## CsCl-type AlRu, uniaxial strain ∥ [110]: +2.4%, transverse dimensions constant
PET-MAD-S 1.6 (machine-learned potential) results
minimum optical phonon frequency ω_min at the Γ point (imaginary modes negative): 289.1 cm^-1

## BiNa3O4 (Cmmm)
PET-OMat-S (machine-learned potential) results
minimum optical phonon frequency ω_min at the Γ point (imaginary modes negative): 36.12 cm^-1

## B2NP (P-4m2), -0.8% biaxial strain parallel to (001)
r2SCAN results
minimum optical phonon frequency ω_min at the Γ point (imaginary modes negative): 430.3 cm^-1

## AlN5Sc4 (I4/mmm)
PET-OMAD-S (machine-learned potential) results
minimum optical phonon frequency ω_min at the Γ point (imaginary modes negative): 82.60 cm^-1

## B2 ClCs, +1% biaxial strain parallel to (111)
PBEsol results
minimum optical phonon frequency ω_min at the Γ point (imaginary modes negative): 85.78 cm^-1
one-third of the trace of the high-frequency dielectric tensor: 2.959
direction-averaged n(0): 1.720
signed birefringence (n_ε − n_ω): 0.006
lab value: unstrained ClCs (ClCs type, Pm-3m): electronic permittivity 2.6 (infrared reflectivity oscillator fit); unstrained ClCs (Pm-3m): refractive index 1.6347 (at 670.78 nm)

## MoN2Ti (P6_3/mmc)
PBEsol results
minimum optical phonon frequency ω_min at the Γ point (imaginary modes negative): 133.1 cm^-1

## Si4TaW (Cmmm)
r2SCAN results
minimum optical phonon frequency ω_min at the Γ point (imaginary modes negative): 147.4 cm^-1

## WC-type MoP, -0.8% biaxial strain parallel to (0001)
PET-MAD-S 1.6 (machine-learned potential) results
minimum optical phonon frequency ω_min at the Γ point (imaginary modes negative): 344.8 cm^-1

## BaO6SrTi2 (Fm-3m), uniaxial [111] strain of +3%
PBEsol results
minimum optical phonon frequency ω_min at the Γ point (imaginary modes negative): -185.6 cm^-1

## TaTe4 (P4/mcc), -3.6% biaxial strain in the (001) plane, other dimensions held
PET-MAD-S 1.6 (machine-learned potential) results
minimum optical phonon frequency ω_min at the Γ point (imaginary modes negative): 52.53 cm^-1

## rock-salt InN (Fm-3m), -2.25% biaxial strain in the (001) plane, other dimensions held
PBEsol results
minimum optical phonon frequency ω_min at the Γ point (imaginary modes negative): 259.9 cm^-1

## HfS4Sn (P-3m1)
rev-vdW-DF2 results
minimum optical phonon frequency ω_min at the Γ point (imaginary modes negative): 33.63 cm^-1

## AsIn2P (P3m1), uniaxial [0001] strain of -0.5%
GFN1-xTB (tight binding) results
minimum optical phonon frequency ω_min at the Γ point (imaginary modes negative): 30.34 cm^-1

## MnFe (P4/mmm), -1.5% biaxial strain in the (100) plane
PBEsol results
remark: doubtful
minimum optical phonon frequency ω_min at the Γ point (imaginary modes negative): 168.2 cm^-1

## NaLiBa2As2 (P-62m)
PET-OMat-S (machine-learned potential) results
minimum optical phonon frequency ω_min at the Γ point (imaginary modes negative): 54.04 cm^-1

## Nb2S5 (I4/mmm)
GFN1-xTB (tight binding) results
minimum optical phonon frequency ω_min at the Γ point (imaginary modes negative): -92.83 cm^-1

## MgSiN2 (R-3m)
PBE results
minimum optical phonon frequency ω_min at the Γ point (imaginary modes negative): 272.6 cm^-1
one-third of the trace of the high-frequency dielectric tensor: 5.176
direction-averaged n(0): 2.275
signed birefringence (n_ε − n_ω): -0.077

## O4SiSn (Cmmm)
r2SCAN results
minimum optical phonon frequency ω_min at the Γ point (imaginary modes negative): 150.4 cm^-1

## GeO4Si (Cmmm), -2% biaxial strain parallel to (001)
rigid-ion Morse (force field) results
minimum optical phonon frequency ω_min at the Γ point (imaginary modes negative): 161.7 cm^-1

## Ge7Sn (P3m1), -3% biaxial strain parallel to (0001)
SevenNet-l3i5 (machine-learned potential) results
minimum optical phonon frequency ω_min at the Γ point (imaginary modes negative): 34.95 cm^-1

## In3Ga5P8 (P3m1)
PET-MAD-S 1.6 (machine-learned potential) results
minimum optical phonon frequency ω_min at the Γ point (imaginary modes negative): 31.52 cm^-1

## fluorite-type O2Si (Fm-3m)
PBEsol results
minimum optical phonon frequency ω_min at the Γ point (imaginary modes negative): 286.8 cm^-1
one-third of the trace of the high-frequency dielectric tensor: 4.356
direction-averaged n(0): 2.087
signed birefringence (n_ε − n_ω): 0.000
lab value: O2Si (amorphous): electronic permittivity 2.1, refractive index 1.46 (glass); O2Si (phase not stated): size of the birefringence 0.009

## Se (P3_121), -1.5% biaxial strain parallel to (0001)
PBE+D3(BJ) results
minimum optical phonon frequency ω_min at the Γ point (imaginary modes negative): 128.5 cm^-1

## MoS4W, 2D sheet, biaxially strained in plane by +1.5%
PBEsol results
minimum optical phonon frequency ω_min at the Γ point (imaginary modes negative): 139.7 cm^-1

## cuprite Cu2O, uniaxial [111] strain of -1.5%
PBEsol results
minimum optical phonon frequency ω_min at the Γ point (imaginary modes negative): 60.67 cm^-1

## CHf2N2V (P-3m1)
SevenNet-0 (machine-learned potential) results
minimum optical phonon frequency ω_min at the Γ point (imaginary modes negative): 91.74 cm^-1

## cubic NZr, +2.4% biaxial strain parallel to (001)
PBEsol results
minimum optical phonon frequency ω_min at the Γ point (imaginary modes negative): 435.1 cm^-1

## Cd2SeTe (R3m), +1% biaxial strain in the (0001) plane
Stillinger-Weber (force field) results
minimum optical phonon frequency ω_min at the Γ point (imaginary modes negative): 62.44 cm^-1

## H8Li3N4Na (C2)
PET-MAD-S 1.6+D3(BJ) (machine-learned potential) results
minimum optical phonon frequency ω_min at the Γ point (imaginary modes negative): -76.34 cm^-1

## KLaO6Ti2 (Amm2)
PBEsol results
remark: doubtful
minimum optical phonon frequency ω_min at the Γ point (imaginary modes negative): 22.10 cm^-1

## wurtzite AsIn (P6_3mc), +2.4% biaxial strain parallel to (11-20)
SevenNet-l3i5 (machine-learned potential) results
minimum optical phonon frequency ω_min at the Γ point (imaginary modes negative): 49.04 cm^-1

## A15 SiV3 (Pm-3n), -0.5% biaxial strain parallel to (111)
PBEsol results
minimum optical phonon frequency ω_min at the Γ point (imaginary modes negative): 105.4 cm^-1